DFT results

With r²SCAN with hybrid band edges, we obtain for 4H-SiC with an a-P0.6Ga0.4O2.1 overlayer (remark: a learned potential made the glass; this method failed a lab check: barrier for electrons) a conduction-band offset ΔEc (P0.6Ga0.4O2.1 minus 4H-SiC) of 2.474 eV.
With r²SCAN+rVV10 with HSE06 band edges, we obtain for a cubic Cu3Au (110)/rhombohedral LaAlO3 (11-20) Schottky contact (remark: this method failed a lab check: a barrier's change between two metals on one substrate) an n-SBH of 2.03 eV and a p-SBH of 3.21 eV.
With r²SCAN+rVV10 with HSE06 band edges, we obtain for Nb (110)/HfO2 (210) (polar orthorhombic hafnia type) an n-SBH of 1.81 eV.
With r²SCAN with HSE06 band edges, we obtain for an YGe/InGaAs2 (110) Schottky contact (remark: this method failed its lab check) an n-SBH of -0.23 eV and a p-SBH of 0.75 eV.
Calculations on MoB on SiGe(001) with r²SCAN with HSE06 band edges (remark: this method failed its lab check) yield an n-SBH of 0.66 eV and a p-SBH of 0.37 eV.
Calculations on a PtBi/SiGe (110) Schottky contact with r²SCAN with HSE06 band edges (remark: this method failed its lab check) yield an n-SBH of 0.84 eV and a p-SBH of 0.19 eV.
With r²SCAN with HSE06 band edges, we obtain for a Cu/Ga2AsP (001) Schottky contact (remark: this method failed a lab check: a barrier's change between two contacts on one III–V crystal; this method failed a lab check: a barrier's change between two nitrides or other such compounds on Si or Ge) an n-SBH of 1.09 eV and a p-SBH of 0.72 eV.
Calculations on a rhombohedral SrSn2As2 (0001)/tetragonal GeO2 (100) Schottky contact with r²SCAN+rVV10 with HSE06 band edges (remark: this method failed a lab check: a barrier's change between two metals on one substrate) yield an n-SBH of -0.17 eV and a p-SBH of 3.92 eV.
With r²SCAN+rVV10 with HSE06 band edges, we obtain for Ni(001) on Si3N4(0001) (α-silicon nitride structure) an n-SBH of 3.86 eV.
With HSE06, we obtain for H interstitial at the Pt(311)/GaN(10-10) interface (2.02×10¹⁴ per cm²) (remark: a lone dopant may differ; an idealized interface; the same calculation in r2SCAN failed its lab check on Si and Ge) a Schottky barrier height for electrons, φBn of 1.81 eV and a valence-band Schottky barrier of 1.38 eV.
With r²SCAN+rVV10 with HSE06 band edges, we obtain for Pm-3m SmRh(110) on I41/amd SrCu2O2(100) (remark: this method failed a lab check: a barrier's change between two metals on one substrate; 4f levels left out) an n-SBH of 1.11 eV and a p-SBH of 1.98 eV.
With r²SCAN with HSE06 band edges, we obtain for a PdGe/AlN (10-10) Schottky contact (remark: this method failed its lab check) an n-SBH of 3.05 eV and a p-SBH of 2.56 eV.